Q: What does GGA-PBEsol give for Nb on the Ta site (NbTa) in CuTa2O6 (Imm2) (1 in every 8 substituted)?
A: The substitution energy E_sub is 0.66 eV.

Task: estimate the optB88-vdW result for Si on the Ga site (SiGa) (site 2 of 3) in Ca2PtPd3Ga4 (C222) (1 in every 12 substituted) (remark: doubtful: it includes the strain energy of another functional's geometry).
Answer: substitution energy E_sub 0.29 eV

Task: estimate the SevenNet-l3i5 (machine-learned potential) result for Pb substituting for Nb in NbTe4 (C2/c) (1 in 6).
Answer: substitution energy E_sub 1.36 eV

Task: estimate the r2SCAN+SOC result for Ag substituting for Cu in Ti3Co2Cu3 (P-62m) (1 in 9) (remark: doubtful: it includes the strain energy of another functional's geometry).
Answer: substitution energy E_sub 0.26 eV

Q: What does GGA-PBEsol give for S on the Te site (STe) in Ba2GeTe2F2 (P-4m2) (1 in every 8 substituted)?
A: The substitution energy E_sub is -0.41 eV.

Task: estimate the PET-OMat-S (machine-learned potential) result for Ga on the Zn site (GaZn) in ZnAlPS (R3m) (1 in every 16 substituted).
Answer: substitution energy E_sub 0.72 eV

Q: What does GGA-PBEsol give for Pd on the Ru site (PdRu) (14-fold site) in Ru3AuAl4 (Pmmm) (1 in every 12 substituted)?
A: The substitution energy E_sub is -0.27 eV.

Task: estimate the r²SCAN result for Fe on the Co site (FeCo) in SrCo2Al9 (P6/mmm) (1 in every 4 substituted).
Answer: substitution energy E_sub 0.92 eV